tetragonal scandium oxyorthosilicate (Sc<sub>2</sub>SiO<sub>5</sub>) (I4<sub>1</sub>/amd), electron carriers
functional: r2SCAN+SOC
Seebeck coefficient at 900 K and a carrier concentration of 1e+18 cm⁻³: -611 μV/K
Seebeck coefficient at 900 K and a carrier concentration of 1e+19 cm⁻³: -413 μV/K
Seebeck coefficient at 900 K and a carrier concentration of 1e+20 cm⁻³: -222 μV/K
Seebeck coefficient at 900 K and a carrier concentration of 1e+21 cm⁻³: -75 μV/K